DFT results

HSE06 predicts that a neutral Te-on-Bi antisite (next to 1 Se and 5 Te) in a sheet of Bi2Sb2SeTe5 (20-atom cell) has a calculated energy gap between occupied and unoccupied states of 0.000 eV.
PBEsol gives orthorhombic Ge1 O4 Sn1 (space group Pmmm) an E_form of -1.70 eV atom⁻¹.
LDA predicts that orthorhombic Co1 Ni1 Si2 (space group Pmm2) has a density of states N(E) averaged over approximately EF ± 0.2 eV of 0.467 states/eV per atom, a ⟨vF⟩ of 3.268 10⁵ m/s and a largest local spin magnetic moment μ_spin of 0.000 Bohr magnetons.
vdW-DF2 gives the (11-20) facet of trigonal Cd1 Se2 Zn1 (space group P3m1) (4.1 Å slab) an IP of 6.32 eV.
PBEsol gives a neutral Hf vacancy in HfZrC2 (space group R-3m) (28-atom cell) a density of states N(E) averaged over approximately EF ± 0.4 eV of 0.296 states/eV per atom.
HSE06@PBE predicts that the (11-20) facet of trigonal As2 Be2 Mg1 (space group P-3m1) (15.1 Å slab) has a calculated band gap of 1.25 eV.
PET-OMAD-S (machine-learned potential) gives tetragonal C1 N1 Nb1 Ti1 (space group I-4m2) a volume per atom of 10.3 A^3/atom.
PBEsol predicts that neutral In on the Al site (In_Al) (site 1 of 3) in trigonal Al3 Ga2 In1 N6 (space group P3m1) (vs. pure elements, 36 atoms/cell) has a formation energy of 3.09 eV.
PBE gives Co-site Cu (Cu_Co) in tetragonal Co1 Fe2 Ni1 (space group P4/mmm) (25% Cu substitution) (remark: doubtful) a lattice parameter c of 5.400 angstrom.
optB88-vdW gives 1T-titanium diselenide a density of states N(E) averaged over approximately EF ± 0.2 eV of 0.275 states/eV per atom and a ⟨vF⟩ of 3.421 10⁵ m/s.
PBE0 gives Ga6AlIn5As3Sb9 (space group Cm) a calculated band gap of 1.15 eV.
AM05 gives In-site Hg (Hg_In) in orthorhombic Ag1 As1 Cl1 In1 (space group I212121) (sublattice concentration 1/8) a calculated energy gap between occupied and unoccupied states of 0.000 eV.
PET-OMat-S (machine-learned potential) predicts that Hf3W3C5 (space group Cm) has an E_form of -0.51 eV atom⁻¹.
vdW-DF-cx gives a neutral Li-site vacancy (V_Li) in orthorhombic Au1 Li1 O1 (space group Cmme) (24-atom host supercell) (remark: doubtful) a net magnetic moment of the simulation cell (spin only) of 0.257 Bohr magnetons and a largest local spin magnetic moment μ_spin of 0.058 Bohr magnetons.
r2SCAN+D3(BJ) gives khatyrkite (Al2Cu) a density of states N(E) averaged over approximately EF ± 0.2 eV of 0.320 states/eV per atom.
LAK gives the (110) facet of cubic magnesium oxide (MgO) (space group Fm-3m) (7.4 Å slab) (remark: doubtful: it includes the strain energy of another functional's geometry) a specific surface energy of 2.49 J/m^2. Experimentally, MgO (Fm-3m) has a mean surface energy of 1 J/m² (298 K, in vacuum or inert gas).